| compound | symmetry | method | Vzz(Bi) [×10²¹ V/m²] | Bi-site field-gradient asymmetry parameter | abs(CQ) for Bi [MHz] | highest NQR transition frequency for Bi [MHz] | Vzz(Al) [×10²¹ V/m²] | Al-site field-gradient asymmetry parameter |
|---|---|---|---|---|---|---|---|---|
| Sr2BiAlSe5 | #36 | r2SCAN+rVV10 | -15.4 | 0.23 | 157 | 26.0 | -1.26 | 0.36 |